First-principles data

Crystal, Space group, Functional, Result
CeLa2Rb3Te6, C2/m, r2SCAN+rVV10, distance to the next valence band of its spin 0.82 eV; distance to the valence top of the other spin 0.79 eV
CeCl8CuK2, P-1, r2SCAN+rVV10, distance to the next valence band of its spin 0.08 eV
PbPuRb2Se4, P2/m, r2SCAN+rVV10, distance to the next valence band of its spin 0.32 eV
Li2MgNpSe4, P2/m, r2SCAN, distance to the next valence band of its spin 0.15 eV
AgInMn2Se4, I-42m, r2SCAN+rVV10, distance to the next valence band of its spin 0.04 eV
Co2CuF8Sr, Cmmm, r2SCAN+U, distance to the next valence band of its spin 0.18 eV
C30H30CoF6N6O2, P-1, r2SCAN+rVV10, distance to the next valence band of its spin 0.11 eV; distance to the valence top of the other spin 0.33 eV
CoO6RuSr2, C2/m, r2SCAN+U, distance to the next valence band of its spin 0.26 eV
C2H7Cl2MnNO2, C2/c, r2SCAN+U+rVV10, distance to the next valence band of its spin 0.00 eV
Hg2IrO6Rb2, P-1, r2SCAN, distance to the next valence band of its spin 0.02 eV
AmKNaO5Ta, P4/nmm, r2SCAN, distance to the next valence band of its spin 0.00 eV
Ba2FeO4, Pnma, r2SCAN+U, distance to the next valence band of its spin 0.00 eV
Br4Cl2Cs2W, C2/m, r2SCAN+U+rVV10, distance to the next valence band of its spin 0.13 eV
Cl2FKMn, P4/mmm, r2SCAN+U, distance to the next valence band of its spin 0.31 eV
BaGdAuTe3, Cmcm, r2SCAN+rVV10, distance to the next valence band of its spin 0.08 eV
Rb4Sc3PuTe8, R-3m, r2SCAN+rVV10, distance to the next valence band of its spin 0.11 eV
Ba2MnNbO6, Pnma, r2SCAN+U, distance to the next valence band of its spin 0.59 eV
Ac2Na3NpTe6, C2/m, r2SCAN+rVV10, distance to the next valence band of its spin 0.08 eV
CeLi3Np2Se6, C2/m, r2SCAN, distance to the next valence band of its spin 0.15 eV; distance to the valence top of the other spin 1.55 eV
CoF6Ru, R-3, r2SCAN+U, distance to the next valence band of its spin 0.53 eV
Co2La2O3Se2, I4/mmm, r2SCAN, distance to the next valence band of its spin 0.25 eV
IrO6Sc2, P4_2/mnm, r2SCAN, distance to the next valence band of its spin 0.11 eV
Cs3F8Te, I-42m, r2SCAN, distance to the next valence band of its spin 2.11 eV
CrGeS3, R-3, r2SCAN+rVV10, distance to the next valence band of its spin 0.16 eV